{"compound": "Sc2Co2Al", "space_group": "Immm", "method": "r²SCAN", "elongation of the equilibrium shape": 1.04, "flatness of the equilibrium shape": 1.22, "share of the equilibrium shape on its main form of face [%]": 42, "mean surface energy of the equilibrium shape [J/m²]": 1.699, "formation energy of a 5 nm particle [eV per atom]": -0.156, "sphericity of the equilibrium shape": 0.95}
{"compound": "CuNbTe2", "space_group": "P21/m", "method": "r2SCAN+rVV10", "elongation of the equilibrium shape": 1.12, "flatness of the equilibrium shape": 1.73, "share of the equilibrium shape on its main form of face [%]": 45, "mean surface energy of the equilibrium shape [J/m²]": 0.61, "formation energy of a 5 nm particle [eV per atom]": -0.284, "sphericity of the equilibrium shape": 0.84}
{"compound": "Zr4Ni2N", "space_group": "Fd-3m", "method": "r²SCAN", "elongation of the equilibrium shape": 1, "flatness of the equilibrium shape": 1, "mean surface energy of the equilibrium shape [J/m²]": 2.11, "formation energy of a 5 nm particle [eV per atom]": -0.584, "sphericity of the equilibrium shape": 0.99}
{"compound": "monoclinic barium iridium trioxide", "space_group": "C2/m", "method": "r²SCAN", "elongation of the equilibrium shape": 1.33, "flatness of the equilibrium shape": 1.01, "share of the equilibrium shape on its main form of face [%]": 34, "mean surface energy of the equilibrium shape [J/m²]": 0.854, "formation energy of a 5 nm particle [eV per atom]": -1.714, "sphericity of the equilibrium shape": 0.89}
{"compound": "Sr3EuRhO6", "space_group": "R-3c", "method": "r²SCAN", "elongation of the equilibrium shape": 1.67, "flatness of the equilibrium shape": 1, "share of the equilibrium shape on its main form of face [%]": 48, "mean surface energy of the equilibrium shape [J/m²]": 1.129, "formation energy of a 5 nm particle [eV per atom]": -2.512, "sphericity of the equilibrium shape": 0.91}
{"compound": "Y3MnB7", "space_group": "Cmcm", "method": "r²SCAN", "elongation of the equilibrium shape": 1.03, "flatness of the equilibrium shape": 1.067, "share of the equilibrium shape on its main form of face [%]": 38, "mean surface energy of the equilibrium shape [J/m²]": 2.01, "formation energy of a 5 nm particle [eV per atom]": -0.446, "sphericity of the equilibrium shape": 0.95}
{"compound": "quartz-type gallium(III) phosphate", "method": "r²SCAN", "remark": "with most of the surface rearranged", "elongation of the equilibrium shape": 1, "flatness of the equilibrium shape": 1.07, "share of the equilibrium shape on its main form of face [%]": 96, "mean surface energy of the equilibrium shape [J/m²]": 0.74, "formation energy of a 5 nm particle [eV per atom]": -2.216, "sphericity of the equilibrium shape": 0.82}
{"compound": "KDySe2", "space_group": "R-3m", "method": "r2SCAN+rVV10", "elongation of the equilibrium shape": 1, "flatness of the equilibrium shape": 1.02, "share of the equilibrium shape on its main form of face [%]": 83, "mean surface energy of the equilibrium shape [J/m²]": 0.52, "formation energy of a 5 nm particle [eV per atom]": -1.929, "sphericity of the equilibrium shape": 0.84}
{"compound": "Sc6WO12", "space_group": "R-3", "method": "r2SCAN+rVV10", "elongation of the equilibrium shape": 1, "flatness of the equilibrium shape": 1.21, "share of the equilibrium shape on its main form of face [%]": 49, "mean surface energy of the equilibrium shape [J/m²]": 1.31, "formation energy of a 5 nm particle [eV per atom]": -3.493, "sphericity of the equilibrium shape": 0.88}
{"compound": "t-hafnium(IV) oxide", "method": "r2SCAN+rVV10", "elongation of the equilibrium shape": 1, "flatness of the equilibrium shape": 1.18, "share of the equilibrium shape on its main form of face [%]": 55, "mean surface energy of the equilibrium shape [J/m²]": 1.602, "formation energy of a 5 nm particle [eV per atom]": -3.678, "sphericity of the equilibrium shape": 0.91}
{"compound": "LaAl5", "space_group": "P6/mmm", "method": "r2SCAN+rVV10", "elongation of the equilibrium shape": 1.01, "flatness of the equilibrium shape": 1, "share of the equilibrium shape on its main form of face [%]": 25, "mean surface energy of the equilibrium shape [J/m²]": 1.10, "formation energy of a 5 nm particle [eV per atom]": -0.116, "sphericity of the equilibrium shape": 0.97}
{"compound": "malayaite (CaSnSiO5)", "method": "r²SCAN", "elongation of the equilibrium shape": 1.03, "flatness of the equilibrium shape": 1.67, "share of the equilibrium shape on its main form of face [%]": 37, "mean surface energy of the equilibrium shape [J/m²]": 1.23, "formation energy of a 5 nm particle [eV per atom]": -2.622, "sphericity of the equilibrium shape": 0.876}
{"compound": "Pt5TlAs", "space_group": "P4/mmm", "method": "r²SCAN", "elongation of the equilibrium shape": 1, "flatness of the equilibrium shape": 1.05, "mean surface energy of the equilibrium shape [J/m²]": 1.19, "formation energy of a 5 nm particle [eV per atom]": -0.019, "sphericity of the equilibrium shape": 0.96}
{"compound": "Fe6Co", "space_group": "R-3m", "method": "r2SCAN+rVV10", "elongation of the equilibrium shape": 1.01, "flatness of the equilibrium shape": 1, "mean surface energy of the equilibrium shape [J/m²]": 2.97, "formation energy of a 5 nm particle [eV per atom]": 0.188, "sphericity of the equilibrium shape": 0.98}
{"compound": "tristrontium magnesium disilicate", "space_group": "C2/c", "method": "r2SCAN+rVV10", "elongation of the equilibrium shape": 1.1, "flatness of the equilibrium shape": 1.08, "share of the equilibrium shape on its main form of face [%]": 26, "mean surface energy of the equilibrium shape [J/m²]": 1.40, "formation energy of a 5 nm particle [eV per atom]": -3.178, "sphericity of the equilibrium shape": 0.938}
{"compound": "Ca4Fe2O7", "space_group": "Cmce", "method": "r²SCAN", "elongation of the equilibrium shape": 1.01, "flatness of the equilibrium shape": 1.01, "share of the equilibrium shape on its main form of face [%]": 30, "mean surface energy of the equilibrium shape [J/m²]": 0.962, "formation energy of a 5 nm particle [eV per atom]": -2.522, "sphericity of the equilibrium shape": 0.87}
{"compound": "Ta3Ge", "space_group": "I-4", "method": "r²SCAN", "elongation of the equilibrium shape": 1.06, "flatness of the equilibrium shape": 1, "share of the equilibrium shape on its main form of face [%]": 28, "mean surface energy of the equilibrium shape [J/m²]": 2.456, "formation energy of a 5 nm particle [eV per atom]": 0.019, "sphericity of the equilibrium shape": 0.97}
{"compound": "La5C2Br9", "space_group": "P-1", "method": "r²SCAN", "remark": "with most of the surface rearranged", "elongation of the equilibrium shape": 1.16, "flatness of the equilibrium shape": 1.24, "share of the equilibrium shape on its main form of face [%]": 28, "mean surface energy of the equilibrium shape [J/m²]": 0.274, "formation energy of a 5 nm particle [eV per atom]": -1.867, "sphericity of the equilibrium shape": 0.90}
{"compound": "Sc3S2", "space_group": "R-3m", "method": "r²SCAN", "elongation of the equilibrium shape": 1.2, "flatness of the equilibrium shape": 1, "share of the equilibrium shape on its main form of face [%]": 100, "mean surface energy of the equilibrium shape [J/m²]": 0.729, "formation energy of a 5 nm particle [eV per atom]": -1.557, "sphericity of the equilibrium shape": 0.80}
{"compound": "Ba3BiO", "space_group": "Pm-3m", "method": "r2SCAN+rVV10", "remark": "with most of the surface rearranged", "elongation of the equilibrium shape": 1, "flatness of the equilibrium shape": 1, "share of the equilibrium shape on its main form of face [%]": 57, "mean surface energy of the equilibrium shape [J/m²]": 0.488, "formation energy of a 5 nm particle [eV per atom]": -1.632, "sphericity of the equilibrium shape": 0.97}
{"compound": "TlNb6Se8", "space_group": "P-3", "method": "r2SCAN+rVV10", "elongation of the equilibrium shape": 1.28, "flatness of the equilibrium shape": 1, "share of the equilibrium shape on its main form of face [%]": 42, "mean surface energy of the equilibrium shape [J/m²]": 1.02, "formation energy of a 5 nm particle [eV per atom]": -0.829, "sphericity of the equilibrium shape": 0.95}
{"compound": "TiSnO4", "space_group": "Cmmm", "method": "r²SCAN", "elongation of the equilibrium shape": 1.16, "flatness of the equilibrium shape": 1.21, "share of the equilibrium shape on its main form of face [%]": 37, "mean surface energy of the equilibrium shape [J/m²]": 1.29, "formation energy of a 5 nm particle [eV per atom]": -2.455, "sphericity of the equilibrium shape": 0.925}
{"compound": "LaNi2PtB", "space_group": "Imma", "method": "r²SCAN", "elongation of the equilibrium shape": 1.13, "flatness of the equilibrium shape": 1.174, "share of the equilibrium shape on its main form of face [%]": 37, "mean surface energy of the equilibrium shape [J/m²]": 1.57, "formation energy of a 5 nm particle [eV per atom]": -0.476, "sphericity of the equilibrium shape": 0.94}
{"compound": "CaGd2Te4", "space_group": "P2/m", "method": "r2SCAN+rVV10", "elongation of the equilibrium shape": 1.206, "flatness of the equilibrium shape": 1.09, "share of the equilibrium shape on its main form of face [%]": 52, "mean surface energy of the equilibrium shape [J/m²]": 0.53, "formation energy of a 5 nm particle [eV per atom]": -1.553, "sphericity of the equilibrium shape": 0.89}
{"compound": "NaTa3N5", "space_group": "Cmcm", "method": "r²SCAN", "elongation of the equilibrium shape": 1.05, "flatness of the equilibrium shape": 1.19, "share of the equilibrium shape on its main form of face [%]": 27, "mean surface energy of the equilibrium shape [J/m²]": 1.19, "formation energy of a 5 nm particle [eV per atom]": -1.056, "sphericity of the equilibrium shape": 0.91}
{"compound": "ZnIn2SnO6", "space_group": "R3", "method": "r²SCAN", "elongation of the equilibrium shape": 1}
{"compound": "ThIrP", "space_group": "I41md", "method": "r²SCAN", "elongation of the equilibrium shape": 1.14, "flatness of the equilibrium shape": 1, "share of the equilibrium shape on its main form of face [%]": 65, "mean surface energy of the equilibrium shape [J/m²]": 1.364, "formation energy of a 5 nm particle [eV per atom]": -1.180, "sphericity of the equilibrium shape": 0.92}
{"compound": "FeMoO4Cl", "space_group": "P4/nmm", "method": "r2SCAN+U+rVV10", "elongation of the equilibrium shape": 1, "flatness of the equilibrium shape": 1.47, "share of the equilibrium shape on its main form of face [%]": 31, "mean surface energy of the equilibrium shape [J/m²]": 0.43, "formation energy of a 5 nm particle [eV per atom]": -1.617, "sphericity of the equilibrium shape": 0.90}
{"compound": "Li6AuSn", "space_group": "R-3m", "method": "r2SCAN+rVV10", "elongation of the equilibrium shape": 1.03, "flatness of the equilibrium shape": 1, "mean surface energy of the equilibrium shape [J/m²]": 0.675, "formation energy of a 5 nm particle [eV per atom]": -0.302, "sphericity of the equilibrium shape": 0.93}
{"compound": "Sc5Se7", "space_group": "C2/m", "method": "r2SCAN+rVV10", "elongation of the equilibrium shape": 1.02, "flatness of the equilibrium shape": 1.21, "share of the equilibrium shape on its main form of face [%]": 38, "mean surface energy of the equilibrium shape [J/m²]": 0.675, "formation energy of a 5 nm particle [eV per atom]": -1.796, "sphericity of the equilibrium shape": 0.89}
{"compound": "Cd2SnSiAs4", "space_group": "I-4", "method": "r2SCAN+rVV10", "elongation of the equilibrium shape": 1.02, "flatness of the equilibrium shape": 1, "share of the equilibrium shape on its main form of face [%]": 40, "mean surface energy of the equilibrium shape [J/m²]": 0.76, "formation energy of a 5 nm particle [eV per atom]": -0.028, "sphericity of the equilibrium shape": 0.95}
{"compound": "zincblende gallium bismide", "space_group": "F-43m", "method": "r2SCAN+rVV10", "elongation of the equilibrium shape": 1, "flatness of the equilibrium shape": 1, "mean surface energy of the equilibrium shape [J/m²]": 0.534, "formation energy of a 5 nm particle [eV per atom]": 0.141, "sphericity of the equilibrium shape": 0.92}